Computed values

We ran DFT (r2SCAN) on B₆MoTi₂ (space group #166) and found that its net magnetization is 0.00 μ_B/atom. We ran DFT (r2SCAN) on CoFe₂Ta (space group #216) and found that its net magnetization is 1.47 μ_B/atom. When rock salt europium monoselenide is calculated with DFT-PBE, the net magnetization is 3.50 μ_B/atom. As measured, it has a saturation moment per atom of 3.38 μB. When GaAlF4 (space group P4/mbm) is calculated with r2SCAN+rVV10, the net magnetization is 0.00 μ_B/atom. When CsHSe (space group #160) is calculated with r2SCAN+rVV10, the net magnetization is 0.00 μ_B/atom. When C₂IrLa (space group #38) is calculated with DFT (r2SCAN), the net magnetization is 0.00 μ_B/atom. When LaCuMgSeS2 (space group Cmcm) is calculated with r2SCAN+rVV10, the net magnetization is 0.00 μ_B/atom. When I₆Rb₂Zr (space group #164) is calculated with r2SCAN+rVV10, the net magnetization is 0.00 μ_B/atom. When CrO₄Y₂ (space group #71) is calculated with r2SCAN+U, the net magnetization is 0.00 μ_B/atom. We ran DFT (r2SCAN) on Ir₃Ni₂Os (space group #123) and found that its net magnetization is 0.00 μ_B/atom. When lithium metaantimonate (space group #148) is calculated with optB86b-vdW, the net magnetization is 0.00 μ_B/atom. We ran r2SCAN+rVV10 on I₆Na₂Te (space group #163) and found that its net magnetization is 0.00 μ_B/atom. We ran HSEsol on Ag₄MgSnTe₄ (space group #8) and found that its net magnetization is 0.00 μ_B/atom. When Cl₂Co₂O₅Sr₃ (space group #71) is calculated with r2SCAN+U+rVV10, the net magnetization is 0.00 μ_B/atom. We ran DFT (r2SCAN) on Co₂Ga₄Li₃ (space group #164) and found that its net magnetization is 0.00 μ_B/atom. We ran DFT (r2SCAN) on LiPd₂Ta (space group #12) and found that its net magnetization is 0.00 μ_B/atom.